PBEsol gives diffusion of the pair of substitutional W and a vacancy on Al sites along the (112)[1-10] symmetric tilt grain boundary in θ-CuAl2 (remark: not checked against measurements; the defect's lowest form includes an antisite, and might come apart) a segregation energy relative to the same defect in bulk CuAl$_2$ (negative = favourable) of -1.41 eV.